First-principles data

compound; symmetry; functional; result
HgCdSi₂P₄; I4̄, no. 82; r²SCAN+rVV10; volume 21.0 Å³ per atom
TiVO₄; C222₁, no. 20; r²SCAN+U; net moment 0.17 μB per atom
MoMnGa8; Pm-3m; r²SCAN; energy of formation -0.16 eV per atom
Y₂Cu₃As₄; R3̄m, no. 166; r²SCAN+rVV10; "density 6.26 g/cm³; energy above competing phases 233 meV/atom; cohesive energy 4.32 eV/atom; states at Fermi level 0.36 per eV per atom"